rubidium potassium rhenium arsenide RbKRe$_{4}$As$_{4}$ (space group C2/m), (010) surface plane, film 5.9 angstroms in thickness | PBEsol | workfunction: 3.9 eV
MoReS$_{2}$Se$_{2}$ (space group Cm), two-dimensional crystal, 1-layer slab | PBE+D3(BJ) (remark: doubtful) | workfunction: 4.7 eV
(0001)-oriented rhombohedral elemental antimony surface (space group R$\bar{3}$m), film 11.1 angstroms in thickness | PW91+SOC (remark: doubtful) | workfunction: 4.4 eV; vs experimental value: Sb (R-3m): work function = 4.55 eV (polycrystal, preferred literature value)
Ir$_{2}$Al$_{9}$ intermetallic (space group P2$_{1}$/c), (001) surface plane, film 8.7 angstroms in thickness | PBE | workfunction: 4.4 eV